PBEsol on HSE06 geometries run on monoclinic ZrO2(001) on amorphous SiO2, model's only Zr atom bonded to five O in the monoclinic ZrO2 in a stack (remark: atoms' shifts narrowly missed their lab check; one small model of the interface) finished: initial-state Zr 3d binding-energy shift (relative to the mean line inside the monoclinic ZrO2) = -0.27 eV